Calculated properties

crystal & system & functional & remark & result \\
\hline
In$_{2}$O$_{3}$ with an amorphous structure & O atom (of a hydroxyl; neighbours In at 2.28 Å (which has 7 O), In at 2.35 Å (6 O), In at 2.58 Å (4 O); H at 0.967 Å; 0.97 Å from the defect) at interstitial H (charge -1; as a hydroxyl; nearest metals In at 2.6 Å, In at 2.7 Å, In at 2.7 Å, In at 2.9 Å and In at 2.9 Å) & DFT (r2SCAN) & not checked against measurements; a learned potential made the glass; metals trap two of the electrons, and in HSE06 such forms are almost never as stable as charge +1; includes a lasting rearrangement of the glass; without the cell's charged background, about 0.2 eV higher per unit of positive charge; with the core hole its sign may differ & initial-state chemical shift of the O 1s binding energy from its mean in the defect-free film 0.12 eV; initial-state ΔBE(O 1s) vs. the same atom without the defect 0.52 eV \\
amorphous 1:4:1 indium-gallium-zinc oxide & 12 Zn atoms, melt-quench model no. 8, without defects & HSE06 on r2SCAN geometries & such values missed their lab check; a learned potential made the glass & ⁶⁷Zn C_Q magnitude averaged over all sites 25.1 MHz; mean absolute ⁶⁷Zn quadrupolar coupling constant C_Q over the 8 sites coordinated by 4 O atoms 24.1 MHz; mean absolute ⁶⁷Zn quadrupolar coupling constant C_Q over the 4 sites coordinated by 5 O atoms 27.0 MHz \\
As-terminated GaAs(001) capped with Al$_{2}$O$_{3}$ & As atom (bonded to 2 Ga at 2.39 to 2.48 Å and 1 Al at 2.56 Å; 4.8 Å from the defect's centre; 0.7 Å into the GaAs from the interface) at an As dangling bond (backed by two Ga and one Al) (charge -1; 0.7 Å into the GaAs from the interface) in a stack & HSE06 ΔSCF & atoms' shifts narrowly missed their lab check; one small model of the interface & ΔBE(As 3d) vs. the interior average of defect-free GaAs -0.93 eV \\
inward migration of oxygen at the stepped (211) surface of rhodium & 4 O adatoms per cell (5.6 per nm²), the least tightly bound one going from its lowest-energy adsorbed state to its lowest-energy absorbed state up to 2.15 Å deep, the rest staying on the surface & rev-vdW-DF2 & not checked against measurements & overall energy barrier without zero-point correction 2.44 eV; ΔZPE‡ 0 eV; rate prefactor ν at 300 °C 4.3e+12 s⁻¹ \\
(11$\bar{2}$0) face of 4H-SiC, initially bare, after uptake of 14.9 Cl per square nanometre & removal of one surface atom as SiCl4(g), simulation cell with a 1.07 nm² cross-section parallel to the surface & r2SCAN+rVV10 & not checked against measurements; a rebuilt layer, which a real surface needn't reach; an upper bound & minimum removal energy over the sites sampled, any ligands coming from the surface 0.41 eV \\
Si$_{3}$N$_{4}$(0001) (β phase, OH coverage: 6.0 nm⁻², NH coverage: 6.0 nm⁻²) & recoil ejection of H from the surface, hydrogen at a depth of 0.69 Å from the slab's highest atom, attached through 1 H–N bond, recoiling perpendicularly outward, 0 K, 1.50 nm² cell & r2SCAN+rVV10 on r2SCAN geometries & not checked against measurements & single-point removal energy of neutral H with no geometry optimization 4.89 eV \\
cassiterite (tin dioxide) & point defect $\mathrm{Bi_{Sn}}$, charge 0, spin 1/2, about D2h symmetry, nucleus: Sn with 6 O at 2.06 to 2.07 Å, 5.73 Å from the atom with the most spin, mean of 8 alike & PBEsol on HSE06 geometries & the isotropic part lacks core polarization & isotropic ¹¹⁹Sn hyperfine coupling constant A$_{iso}$ -106 MHz; axial component b of the tin-119 hyperfine tensor (A∥ = A$_{iso}$ + 2b) -0.34 MHz \\
ZnO:Br (P6_3mc, N_Br = 5.9×10²⁰ cm⁻³, substitutional on 1.39% of the O sublattice) & neutral dopants in a periodic supercell, undoped r2SCAN lattice parameters, without SOC & TASK on r2SCAN geometries & not checked against measurements & ΔE$_{VBM}$ (doped minus undoped, host cores aligned) -0.001 eV; Bloch spectral weight of the VB edge 96 %; fraction of the valence band edge state on bromine 0.1 %; CBM energy of the doped crystal relative to the pristine CBM, after alignment at the host cores -0.021 eV; unfolded spectral weight of the conduction band minimum 98 %; atom-projected weight of Br at the conduction band edge E$_{C}$ 0.5 % \\